PET-OMat-S (machine-learned potential) run on Cu₂O [Pn3̄m, cubic], (001)-plane biaxial strain: +1.5%, cell clamped out of plane finished: ΔE vs. the undeformed cell = 3.675 meV/atom, average in-plane normal stress (+ tensile, − compressive) = 3.011 GPa